Calculated properties

formula	space group	system	method	result
Ti4W	C2/m	at the lattice parameters of WMo4	DFT-r2SCAN	average nearest-neighbor distance 2.655 Å; mean Ti-site bond distance (CN = 8) 2.761 Å
NiFe2Mn2	I4mm	+1% [001] uniaxial strain, lateral dimensions fixed	DFT-r2SCAN	average nearest-neighbor distance 2.522 Å; minimum first-shell coordination distance d_min of Fe 2.451 Å; maximum distance from Fe to its first-shell neighbors 2.628 Å
Sn2PtNi	P-3m1	at the lattice parameters of NiPtBi2	DFT-r2SCAN	average nearest-neighbor distance 2.724 Å; mean Sn-site bond distance (CN = 6) 2.808 Å
Pt3Ta4	P6/mmm	at the lattice parameters of Ta4Co3	DFT-r2SCAN	average nearest-neighbor distance 2.517 Å; mean Pt-site bond distance (CN = 12) 2.669 Å
Al2GaZnAg	I4mm	at the lattice parameters of MgZnGaAl2	DFT-r2SCAN	average nearest-neighbor distance 2.540 Å; mean Ag-site bond distance (CN = 16) 3.270 Å
PbSn2SiO8	C2/m	at the lattice parameters of Sn2GeSiO8	DFT-r2SCAN	average nearest-neighbor distance 1.853 Å; mean Pb-site bond distance (CN = 6) 2.091 Å
CdMg2SeTe2	C222	on the lattice of CdMg2STe2	DFT-r2SCAN	average nearest-neighbor distance 2.709 Å; mean Se-site bond distance (CN = 4) 2.625 Å
Ba3B2Sn3O12	P-62m	at the lattice parameters of Ba3B2Ti3O12	DFT-r2SCAN	average nearest-neighbor distance 1.811 Å; mean Sn-site bond distance (CN = 6) 2.014 Å